Calculated properties

crystal, symmetry, functional, result, lab value
La2GeCl2, P-3m1, r2SCAN+rVV10, compression modulus 40 GPa, -
tetragonal CaCo2Si2, I4/mmm, r²SCAN, enthalpy of formation -0.55 eV per atom, -
(111)-oriented cubic HfNb2Mo surface, Fm-3m, r²SCAN, specific surface energy 2.46 J/m², -
ilmenite-type MgSnO3, R-3, Boltzmann equation in the hybrid HSE06, "relative coherence contribution to the lattice thermal conductivity at room temperature (BTE, HSE06) 2.32 %; ratio of κL along the most conductive direction to that along the least conductive at room temperature (Boltzmann transport, HSE06) 1.10; lattice thermal conductivity along the least conductive direction at room temperature (BTE, HSE06) 12.06 W m⁻¹ K⁻¹; average phonon linewidth as a percentage of frequency at room temperature from a BTE calculation at the HSE06 level 1.35 %; orientationally averaged κph at room temperature from the BTE with HSE06 force constants 12.86 W m⁻¹ K⁻¹; HSE06 mean lattice thermal conductivity κ_lat at room temperature including boundary scattering in 20 nm grains 3.99 W m⁻¹ K⁻¹", "MgSnO3 (phase not stated): thermal conductivity = 0.0808 W/(cm K) (321.7 K, bulk density 5.18 g/cm3, water absorption 0.26%)"
chalcopyrite MgGeAs2, -, Boltzmann equation in r2SCAN+rVV10, "fraction of the phonon thermal conductivity carried by interband tunneling at room temperature (r2SCAN BTE) 1.02 %; κL anisotropy (max/min) at room temperature from the r²SCAN phonon BTE 1.11; minimum over directions of the lattice thermal conductivity κl at room temperature from r2SCAN Boltzmann transport 14.26 W m⁻¹ K⁻¹; average phonon linewidth-to-frequency ratio at room temperature from the Boltzmann transport equation with r2SCAN 0.64 %; r²SCAN+rVV10 κl,avg at room temperature 14.8 W m⁻¹ K⁻¹", -
AgAl5Te8, P-42m, r2SCAN's bands fitted to HSE06's (with spin-orbit coupling), Eg of the adopted band structure in HSE06 with spin-orbit interaction 1.63 eV, -
tetragonal Ta5Ge3, I4/mcm, r²SCAN, intermediate-to-maximum principal plasma frequency ratio 0.78; flat-surface solar absorptance 45 %; daylight transmittance at a film thickness of 10 nm 20 %; localized surface plasmon resonance quality factor −ε1/ε2 at 250 nm 0.00; R at 250 nm 43 %; difference in reflectivity between polarization directions at a wavelength of 250 nm 0 points, -
orthorhombic CaNb2O6, Pbcn, r²SCAN, modulus of rigidity (G) 55 GPa; Young's modulus of elasticity 141 GPa, -